compound; space group; theory; result; measured
AlInN2; Cm; r2SCAN+rVV10; net moment 0.00 μB/atom; -
TiO2; Pmmn; r2SCAN+rVV10; bulk modulus 87 GPa; TiO2 (phase not stated): bulk modulus = 214 GPa (adiabatic)
MoSi2O7; P4/mnc; r2SCAN+U; "density 2.68 g/cm³; energy above competing phases 46 meV/atom"; -
WTaC2; P6_3/mmc; r2SCAN; volume 10.7 Å³/atom; -
Sn2InNaSe2S4; C2/m; HSE06; calculated least direct gap 2.18 eV; -
Ba2CrS4; Pnma; r2SCAN; "density 4.04 g/cm³; energy above competing phases 29 meV/atom; cohesive energy 4.53 eV/atom"; -
Na2GeMoO6; P-31c; r2SCAN; "density 4.33 g/cm³; cohesive energy 4.87 eV/atom"; -
TiBa3O5; P4/mmm; r2SCAN; "density 5.98 g/cm³; energy above competing phases 21 meV/atom; cohesive energy 5.93 eV/atom"; -